Computed values

1. MnCoAl (space group P4/nmm): PET-OMat-S (machine-learned potential) bulk modulus 175 GPa
2. TaW (space group Cmmm): PBEsol density of states within about 0.2 eV of the Fermi level 0.728 states/eV per atom, mean Fermi velocity 6.661 10⁵ m/s, Drude plasma energy (mean over directions) 7.937 eV, resistivity times mean free path, ρλ (mean over directions) 6.376 10⁻¹⁶ Ω m²